Computed values

## first intermediate in the aqueous cleavage of the Si-Si bond of SiH2(OH)-Si(SiH3)2GeH3 (a cluster model of SiGe) by F⁻, 3 further explicit waters, etchant at 1 mol/L, associative path; at this point: adduct
B3LYP-D4/C-PCM results
r(Si–Si_leaving): 2.375 Å
length of the new Si-F bond: 1.850 Å
angle between the newly formed bond and the leaving-group bond: 86 degrees